Simulation summary

Formula & Space group & Method & Shear modulus [GPa] & Young's modulus [GPa] \\
\hline
Sc2BiSe & R-3m & r2SCAN+rVV10 & 46 & 115 \\
GaAlSb2 & R3m & r2SCAN+rVV10 & 33 & 84 \\